* Ru2Ge3 (001) surface [P-4c2], terminated by 2 Ge over Ru, from the bulk band edges: HSE06 electron affinity 3.46 eV